WC predicts that AuGaSn in F-43m, #216 has a density of states within about 0.2 eV of the Fermi level of 0.353 states/eV per atom and a mean Fermi velocity of 10.70 10⁵ m/s.
r2SCAN+D3(BJ)-ATM+SOC gives BaGaSiF in P4/nmm, #129 (remark: doubtful) a density of states within about 0.2 eV of the Fermi level of 0.096 states/eV per atom.
vdW-DF3-opt1 gives LaAuCu4 in F-43m, #216 a density of states within about 0.2 eV of the Fermi level of 0.489 states/eV per atom.
r2SCAN meta-GGA predicts that ZrMoSiGe in Pmm2, #25 has a density of states within about 0.2 eV of the Fermi level of 0.685 states/eV per atom.
SCAN gives Ge3Al5 in Cmmm, #65 (remark: doubtful) a density of states within about 0.2 eV of the Fermi level of 0.413 states/eV per atom.
LDA (VWN) predicts that LaAgMgIn4 in P4/mmm, #123 has a density of states within about 0.2 eV of the Fermi level of 0.474 states/eV per atom.
HSE12s+SOC predicts that Hf3Si2 in P4/mbm, #127 has a density of states within about 0.2 eV of the Fermi level of 0.512 states/eV per atom.
DFT-LDA predicts that Na2Te5 in C2/m has a density of states within about 0.2 eV of the Fermi level of 0.097 states/eV per atom.